First-principles data

Crystal	Space group	Case	Functional	Remark	Result
Cs2AgTaS4(013) surface	No. 70	-	DFT (r2SCAN)	-	surface energy 0.2 J/m2
Ti3AlC4	No. 221	-	DFT (r2SCAN)	-	volume 10 Å³/atom
Sc3Ga5O12	No. 230	-	hybrid DFT (HSE06)	-	formation energy -2.6 eV/atom
La2NiPtO6(111) surface	No. 14	-	DFT (r2SCAN)	-	surface energy 1.5 J/m2
Ba8Ca8CrMo7F56	No. 1	-	r²SCAN+U	the magnetic order is undecided	largest atomic moment 2.40 μB; magnetisation 0.23 T; lead of parallel spins over the best other order 0.0 meV per magnetic atom
Ba2ZnGa	No. 11	-	revTPSS	-	formation energy -0.2 eV/atom
Sc4SbS3	No. 194	neutral S vacancy defect (VS)	DFT (r2SCAN)	-	change of the net moment by a vacancy 0.00 μB
Tl2BaO2	R-3m	-	DD-r²SCANH with spin-orbit coupling	-	computed band gap 2.7 eV
MoAlSi	No. 153	-	DFT (r2SCAN)	-	formation energy -0.4 eV/atom
KInTe2(110) surface	No. 140	-	DFT (r2SCAN)	may be polar	surface energy 0.6 J/m2
Er2GaAl3	R-3m	(02-21) surface	DFT (r2SCAN)	-	work function 3.7 eV
Ta2NbB4	No. 71	-	DFT (r2SCAN)	-	density 11.41 g/cm³; energy above competing phases -3 meV/atom; cohesive energy 7.57 eV/atom; states at Fermi level 0.25 per eV per atom